Simulation summary

| formula | space group | functional | remark | Au₄Ag₂Cd₃–Au₄Ag₂Sn₃ mixing energy (C2/m endmembers as reference) [meV/atom] |
|---|---|---|---|---|
| Au₄Ag₂Cd₂Sn | C2/m | r²SCAN | doubtful: the cell and its end members may not have kept one structure | 6.179 |